DFT results

| Formula | Space group | Case | Method | Remark | Formation energy [eV/atom] | expt. |
|---|---|---|---|---|---|---|
| Ag3Ca3SbPAs | P-6 | - | LDA | doubtful: it includes the strain energy of another functional's geometry | -0.81 | - |
| ReSeTe | P-6m2 | - | r2SCAN | doubtful: it includes the strain energy of another functional's geometry | 0.05 | - |
| Mn3Li2C2 | Pbam | - | PBE | - | 0.06 | - |
| AgRbCl2 | P-3m1 | - | r2SCAN | doubtful: it includes the strain energy of another functional's geometry | -1.36 | - |
| Nb2Si | P-3m1 | - | PET-OMat-S (machine-learned potential) | - | -0.06 | - |
| huntite-type Ga3YB4O12 | - | - | PBEsol | - | -2.46 | - |
| Al12W2NbTa | Pmmm | - | PET-OMat-S (machine-learned potential) | - | -0.26 | - |
| Co3Mn | Pm-3m | - | PBEsol | not the ground state; doubtful | 0.11 | - |
| Ru2CaSrO6 | P4/mmm | - | PBEsol | - | -1.80 | - |
| Mg4NSbI2 | I-4m2 | - | PBEsol | - | -0.51 | - |
| titanium orthosilicate | P2 | - | MS2 | doubtful: it includes the strain energy of another functional's geometry | -2.96 | - |
| Si7C4Ge3 | R3m | - | PBE+D2 | doubtful: it includes the strain energy of another functional's geometry | 0.18 | - |
| anhydrite (anhydrous calcium sulfate) | Cmcm | - | WC | doubtful: it includes the strain energy of another functional's geometry | -2.29 | formation enthalpy -1425.2 kJ/mol (single crystal, 298 K) |
| GeSi3O8 | P321 | P321 order with 50% unlike pairs | MACE-MPA-0+D3(BJ) (machine-learned potential) | - | -2.67 | - |
| In4Pt4Eu3 | I-43m | - | MACE-MPA-0 (machine-learned potential) | - | -0.66 | - |
| Pb2SnSe2Te | P-3m1 | - | RPBE | doubtful: it includes the strain energy of another functional's geometry | -0.39 | - |
| CuPt | Pm-3m | - | PBE | - | -0.10 | - |
| CuNa2CsS2 | P4mm | - | PET-MAD-S 1.6+D3(BJ) (machine-learned potential) | - | -0.76 | - |
| SnSiO4 | P2 | - | vdW-DF-cx | doubtful: it includes the strain energy of another functional's geometry | -1.86 | - |
| InB2N2As | Cm | - | PBEsol | - | -0.06 | - |
| CuAgAs2Te2 | Pmn2_1 | - | PET-OMat-S (machine-learned potential) | - | -0.02 | - |
| zinc monoselenide | P4/nmm | - | r2SCAN+D3(BJ) | - | -0.63 | ZnSe (F-43m): formation enthalpy -163 kJ/mol, or -0.8447 eV/atom (298 K) |
| Ga3InO6 | R32 | - | PBE | doubtful: it includes the strain energy of another functional's geometry | -1.68 | - |
| PbBi4Te7 | P-3m1 | - | LDA | doubtful: it includes the strain energy of another functional's geometry | -0.26 | formation enthalpy -253 kJ/mol (298 K) |